Simulation summary

compound	symmetry	theory	result	observed
Na5GaGe2	Ibam, orthorhombic	r2SCAN	density 3.09 g/cm³; energy above competing phases 99 meV/atom; cohesive energy 2.10 eV/atom; states at Fermi level 0.12 per eV per atom	-
Y3IrGa3	C2/m, monoclinic	r2SCAN	density 7.24 g/cm³; energy above competing phases 11 meV/atom; cohesive energy 4.84 eV/atom; states at Fermi level 0.39 per eV per atom	-
Hf2Se3	Cc, monoclinic	r2SCAN	density 8.77 g/cm³; energy above competing phases 16 meV/atom; cohesive energy 5.55 eV/atom; states at Fermi level 0.44 per eV per atom	-
Zr21S8	I4/m	r2SCAN	density 6.28 g/cm³; energy above competing phases 12 meV/atom; cohesive energy 5.96 eV/atom; states at Fermi level 0.72 per eV per atom	-
Sr4Zn3Ge	Pmm2	r2SCAN	density 4.17 g/cm³; energy above competing phases 46 meV/atom; cohesive energy 2.27 eV/atom; states at Fermi level 0.62 per eV per atom	-
Pu2Si3	Fmmm, orthorhombic	r2SCAN	density 8.62 g/cm³; energy above competing phases 111 meV/atom; cohesive energy 4.62 eV/atom; states at Fermi level 0.58 per eV per atom	Pu2Si3 (pseudo AlB2 type, P6/mmm): density = 8.77 g/cm³ (from X-ray cell)
Lu2MoO6	C2/c, monoclinic	r2SCAN	density 8.21 g/cm³; energy above competing phases -31 meV/atom; cohesive energy 6.65 eV/atom	-
MgV5O12	P1	r2SCAN+U	density 3.24 g/cm³; energy above competing phases 43 meV/atom	-